formula	space group	case	functional	ground-state Bader charge of As [e]	Δq_Bader(As) relative to the pristine bulk [e]
zinc-blende GaAs	F-43m	vacancy of As, charge +3, atom: As with 4 Ga at 2.39 to 2.50 Å, 4.1 Å from the defect	r²SCAN	-0.65	0.02
CuAu-I ordered InGaAs2	P-4m2	Zr on Ga's site, In and Ga in alternate (001) planes (the real alloy is mostly random), charge +1, atom: As with 1 Ga at 2.49 Å, 1 Zr at 2.60 Å and 2 In at 2.66 Å, 2.6 Å from the defect	r²SCAN	-0.94	-0.25